{"formula": "Li2HgSnSe4", "sg": "I-42m, No. 121", "xc": "r2SCAN+rVV10", "net moment [μB/atom]": 0.00}
{"formula": "Ba4Cu", "sg": "Cmce, No. 64", "xc": "optB86b-vdW", "net moment [μB/atom]": 0.00}
{"formula": "CaCu5-type LaCu5", "sg": "P6/mmm, No. 191", "xc": "DFT (r2SCAN)", "net moment [μB/atom]": 0.00}
{"formula": "PdV2O6", "sg": "C2/c, No. 15", "xc": "r2SCAN+U", "net moment [μB/atom]": 0.00}
{"formula": "Sr2AuZn", "sg": "Amm2, No. 38", "xc": "r2SCAN+rVV10", "net moment [μB/atom]": 0.00}
{"formula": "Ba16AgCu15O24", "sg": "Cm", "xc": "r2SCANh", "net moment [μB/atom]": 0.00}
{"formula": "Cs12Pb11CuBr24Cl12", "sg": "P-1, No. 2", "xc": "HSEsol", "remark": "the magnetic order is undecided", "net moment [μB/atom]": 0.02}
{"formula": "CuMnO3", "sg": "P-1, No. 2", "xc": "DFT (r2SCAN)", "net moment [μB/atom]": 0.40}
{"formula": "Ca2ZnO3", "sg": "Cmc21", "xc": "DFT (r2SCAN)", "net moment [μB/atom]": 0.00}
{"formula": "Cu2GeTe2S", "sg": "Imm2, No. 44", "xc": "hybrid DFT (HSE06)", "net moment [μB/atom]": 0.00}
{"formula": "Nb4ZnGaC2", "sg": "P-6m2, No. 187", "xc": "DFT (r2SCAN)", "net moment [μB/atom]": 0.00}
{"formula": "NdMgGa", "sg": "P-62m", "xc": "DFT (r2SCAN)", "remark": "4f moments left out", "net moment [μB/atom]": 0.00}